Computed values

transition-state theory on r²SCAN+rVV10 gives the reaction HfCp2Cl2 → Hf(C5H5)2Cl* + Cl* (HfCp2Cl2 = dichlorobis(cyclopentadienyl)hafnium) at a full inhibitor layer of aniline (bound by aniline → C6H6N* + ½ H2; 1.9 per nm²), less one molecule per cell, on clean Ru(0001) (surface cell area 1.57 nm², p = 10 Pa) (remark: not checked against measurements; an unconfirmed saddle; with estimated vibrations) an Ea(from adsorbed state, 250 °C) in the Arrhenius rate law of 0.06 eV, a log10(ν / s⁻¹) of the reaction out of the adsorbed state at 250 °C of 13.1, a log k (base 10, k in s⁻¹) for the surface reaction from the adsorbed state at 250 °C of 12.5, a log10 of the reverse rate constant in s⁻¹ at 250 °C of 6.9 and a base-10 logarithm of the reactive sticking coefficient, 250 °C of 0.0.
transition-state theory on HSE06-D3(BJ)//r²SCAN+rVV10 gives the reaction Ru(tmm)(CO)3 → Ru(tmm)(CO)2* + CO (Ru(tmm)(CO)3 = tricarbonyl(trimethylenemethane)ruthenium) at a full inhibitor layer of butylamine (bound by BuNH2 → C4H11N*; 1.7 per nm²), less one molecule per cell, on amorphous Si3N4, surface groups: 4.3 NH2/nm² + 4.3 NH/nm² (surface cell area 1.16 nm², p = 10 Pa) (remark: not checked against measurements; a lower path may exist; an unconfirmed saddle; its edge-sharing tetrahedra may be unusually reactive; one patch of a glass that a learned potential made; other bonds change too; the slab has a lower form; the top may be a constrained point on the way into the layer; with estimated vibrations) an Ea(from adsorbed state, 250 °C) in the Arrhenius rate law of 1.62 eV, a log k (base 10, k in s⁻¹) for the surface reaction from the adsorbed state at 250 °C of -2.3, a log10 of the reverse rate constant in s⁻¹ at 250 °C of 3.4 and a base-10 logarithm of the reactive sticking coefficient, 250 °C of -13.1.
transition-state theory on HSE06-D3(BJ)//r²SCAN+rVV10 predicts that the reaction C3H9OSi* + H2O → C3H10OSi + OH* at a full inhibitor layer of hexamethyldisilazane (bound by SiMe3(NHSiMe3) + H* → SiC3H9* + SiC3H11N; 2.5 per nm²) on non-crystalline HfO2 with 6.7 surface OH groups per square nanometer (surface cell area 1.19 nm², p = 10 Pa) (remark: r2SCAN+rVV10 missed its lab check on layers' densities and losses; one patch of a glass that a learned potential made) has an Ea(from adsorbed state, 250 °C) in the Arrhenius rate law of 0.97 eV, a log k (base 10, k in s⁻¹) for the surface reaction from the adsorbed state at 250 °C of 3.0, a log10 of the reverse rate constant in s⁻¹ at 250 °C of 8.9, an activation energy from the local Arrhenius slope for gaseous product desorption at 250 °C of 0.64 eV, a log10 of the desorption rate constant of the gaseous product in s⁻¹ at 250 °C of 11.1 and a base-10 logarithm of the reactive sticking coefficient, 250 °C of -6.1.
transition-state theory on optB88-vdW//r²SCAN+rVV10 gives the reaction Ge2H6 → Ge2H5* + H* (with the H going to the surface's O, opening one of the surface's Si-O bonds) on SiO2 (amorphous, dried, strained exposed Si, 1.4 free OH/nm²) (surface cell area 1.45 nm², p = 10 Pa) (remark: r2SCAN+rVV10 missed its lab check on sticking probabilities; one patch of a glass that a learned potential made; the slab has a lower form) an Ea(from adsorbed state, 250 °C) in the Arrhenius rate law of 1.33 eV, a log k (base 10, k in s⁻¹) for the surface reaction from the adsorbed state at 250 °C of 0.0, a log10 of the reverse rate constant in s⁻¹ at 250 °C of -5.4 and a base-10 logarithm of the reactive sticking coefficient, 250 °C of -10.5.
transition-state theory on r²SCAN+rVV10 gives the reaction Mo(PhEt)2 → C16H19Mo* + H* (by C-H scission; Mo(PhEt)2 = bis(ethylbenzene)molybdenum) on clean Mo(110) (surface cell area 1.12 nm², p = 10 Pa) (remark: this method missed its lab check on sticking probabilities; a lower path may exist; crowded by its periodic images; the adsorbed molecule has a nearly broken bond) an Ea(from adsorbed state, 250 °C) in the Arrhenius rate law of 0.47 eV, a log10(ν / s⁻¹) of the reaction out of the adsorbed state at 250 °C of 14.0 and a log k (base 10, k in s⁻¹) for the surface reaction from the adsorbed state at 250 °C of 9.5.
transition-state theory on rev-vdW-DF2//r²SCAN+rVV10 gives the reaction Ge-H* + SiH4 → Ge-SiH3* + H2 on Ge(100) (2×1) reconstructed surface with every dimer atom capped by one H (surface cell area 1.28 nm², p = 10 Pa) (remark: this method missed its lab check on sticking probabilities; other bonds change too) an Ea(from adsorbed state, 250 °C) in the Arrhenius rate law of 1.52 eV, a log k (base 10, k in s⁻¹) for the surface reaction from the adsorbed state at 250 °C of -2.9, a log10 of the reverse rate constant in s⁻¹ at 250 °C of -7.5 and a base-10 logarithm of the reactive sticking coefficient, 250 °C of -15.9.
transition-state theory on r²SCAN+rVV10 gives the reaction O-H* + butanal → O-(butanal·H)* on Cu2O(100) with 5.6×10¹⁴ cm⁻² bridging OH (copper native oxide model) (surface cell area 1.43 nm², p = 10 Pa) (remark: this method missed its lab check on sticking probabilities) an Ea(from adsorbed state, 250 °C) in the Arrhenius rate law of 1.34 eV, a log10(ν / s⁻¹) of the reaction out of the adsorbed state at 250 °C of 11.8, a log k (base 10, k in s⁻¹) for the surface reaction from the adsorbed state at 250 °C of -1.1, a log10 of the reverse rate constant in s⁻¹ at 250 °C of -1.8 and a log₁₀ of the forward reaction rate per surface site (s⁻¹) at 250 °C, back reaction ignored of -7.3.
transition-state theory on optB88-vdW//r²SCAN+rVV10 gives the reaction [C3H7O]* + MoCl5 → Cl* + [C3H7O]MoCl4 at a full inhibitor layer of isopropanol (bound by iPrOH + OH* → C3H7O* + H2O; 3.6 per nm²), less one molecule per cell, on amorphous Al2O3 with 7.2 OH per nm² (1.11 nm² cell, gas at 10 Pa) (remark: not checked against measurements; an unconfirmed saddle; one patch of a glass that a learned potential made; the slab has a lower form; with estimated vibrations) an Ea(from adsorbed state, 400 °C) in the Arrhenius rate law of 0.22 eV, a log k (base 10, k in s⁻¹) for the surface reaction from the adsorbed state at 400 °C of 11.6, a log10 of the reverse rate constant in s⁻¹ at 400 °C of 8.2 and a base-10 logarithm of the reactive sticking coefficient, 400 °C of -0.4.
transition-state theory on rev-vdW-DF2//r²SCAN+rVV10 predicts that the reaction PhNMe2 → C8H10N* + H* (by C-H scission, on the surface's metal atoms; PhNMe2 = N,N-dimethylaniline) on TiN (100), bare (surface cell area 1.16 nm², p = 10 Pa) (remark: this method missed its lab check on sticking probabilities) has an Ea(from adsorbed state, 250 °C) in the Arrhenius rate law of 1.54 eV, a log k (base 10, k in s⁻¹) for the surface reaction from the adsorbed state at 250 °C of -2.3, a log10 of the reverse rate constant in s⁻¹ at 250 °C of 7.3 and a base-10 logarithm of the reactive sticking coefficient, 250 °C of -10.2.
transition-state theory on optB88-vdW//r²SCAN+rVV10 gives the reaction C6H6N* + H2 → aniline + H* at a full inhibitor layer of aniline (bound by aniline + OH* → C6H6N* + H2O; 3.6 per nm²) on wurtzite CoO(0001) with 5.7 bridging OH per nm² (a model of cobalt's native oxide) (1.40 nm² cell, gas at 10 Pa) (remark: r2SCAN+rVV10 missed its lab check on layers' densities and losses; includes a rearrangement of the surface; the reference surface relaxed to a lower form; the surface rearranged as it relaxed; this method nearly closes the oxide's gap) an Ea(from adsorbed state, 250 °C) in the Arrhenius rate law of 0.58 eV and a log k (base 10, k in s⁻¹) for the surface reaction from the adsorbed state at 250 °C of 5.5.
transition-state theory on rev-vdW-DF2//r²SCAN+rVV10 predicts that the reaction C5H7O2* + H2O → Hacac + OH* at a full inhibitor layer of acetylacetone (enol) (bound by Hacac → C5H7O2* + ½ H2; 2.7 per nm²) on clean W(110) (surface cell area 1.48 nm², p = 10 Pa) (remark: r2SCAN+rVV10 missed its lab check on layers' densities and losses) has an Ea(from adsorbed state, 250 °C) in the Arrhenius rate law of 0.49 eV, a log k (base 10, k in s⁻¹) for the surface reaction from the adsorbed state at 250 °C of 8.2, a log10 of the reverse rate constant in s⁻¹ at 250 °C of 12.2, an activation energy from the local Arrhenius slope for gaseous product desorption at 250 °C of 1.94 eV, a log10 of the desorption rate constant of the gaseous product in s⁻¹ at 250 °C of 2.0 and a base-10 logarithm of the reactive sticking coefficient, 250 °C of -16.9.
transition-state theory on r²SCAN+rVV10 gives the reaction Ru(tmm)(CO)3 → Ru(tmm)(CO)2* + CO* (Ru(tmm)(CO)3 = tricarbonyl(trimethylenemethane)ruthenium) at a full inhibitor layer of pivalic acid (bound by tBuCOOH → C5H9O2* + ½ H2; 3.4 per nm²) on clean Cu(111) (surface cell area 1.48 nm², p = 10 Pa) (remark: not checked against measurements; an unconfirmed saddle; the inhibitors move aside, over an unknown barrier; with estimated vibrations) an Ea(from adsorbed state, 250 °C) in the Arrhenius rate law of 1.87 eV, a log10(ν / s⁻¹) of the reaction out of the adsorbed state at 250 °C of 13.0, a log k (base 10, k in s⁻¹) for the surface reaction from the adsorbed state at 250 °C of -5.0, a log10 of the reverse rate constant in s⁻¹ at 250 °C of 3.7 and a log₁₀ of the forward reaction rate per surface site (s⁻¹) at 250 °C, back reaction ignored of -15.0.